First-principles data

crystal & case & theory & remark & indium-115 quadrupole coupling constant eQV_zz/h [MHz] & η$_Q$ & site spin magnetisation (Voronoi-cell integration) [electrons] & site-projected net spin of s character (PAW sphere) [electrons] & p contribution to the site's PAW-sphere spin magnetisation [electrons] & N$_d$↑ − N$_d$↓ in the atom's PAW sphere [electrons] \\
\hline
c-indium sesquioxide & Ge–Zn complex ($\mathrm{Ge_{In}}$–$\mathrm{Zn_{In}}$), charge +1, spin 1/2, on the In site with 6 O at a mean 2.18 Å and the In site with 6 O at a mean 2.19 Å, about C1 symmetry, nucleus: In with 6 O at 2.11 to 2.43 Å, 2.43 Å from the atom with the most spin & HSE06 hybrid DFT & a lower, rearranged state exists & -134 & 0.19 & -0.004 & -0.008 & -0.005 & 0.007 \\